First-principles data

Zr3TiSe8 (space group Cm); r2SCAN meta-GGA; conduction-band effective mass 0.43 m0
xenon dichloride (space group I4/mmm); r²SCAN+D3(BJ) (remark: doubtful); conduction-band effective mass 0.98 m0
Ge3SeTe2 (space group P3m1); GLLB-SC; conduction-band effective mass 0.28 m0
AlCrF6 (space group R-3); mBJ; conduction-band effective mass 2.59 m0
BaRaTe6 (space group P-4); mBEEF; conduction-band effective mass 0.60 m0
Be2CdZn2Te5 (space group I-4m2); GGA-PBEsol; conduction-band effective mass 0.17 m0
RbAuSe2 (space group P4/mbm); WC; conduction-band effective mass 0.65 m0
Cu2InScSe3S (space group P1); GGA-PBEsol; conduction-band effective mass 0.24 m0